crystal, space group, case, method, density of states within about 0.4 eV of the Fermi energy [states/eV per atom]
TaNb4N5, Amm2, "Cl substituting for N (site 5 of 5), 20% Cl", GGA-PBEsol, 0.312
TaSiC2, R3m, "Sb_Si center, 1 in 16", rev-vdW-DF2, 0.327